We ran r2SCAN meta-GGA on monoclinic Sc4TiVNi6 intermetallic (space group C2/m) (at 5 GPa) and found that its lowest Γ-point phonon frequency excluding acoustic modes (imaginary reported as negative) is 43.50 cm^-1.
When orthorhombic TiCr3 intermetallic (space group Immm) is calculated with r2SCAN meta-GGA (remark: without LO-TO splitting), the highest-frequency Γ mode without LO–TO splitting is 355 cm^-1.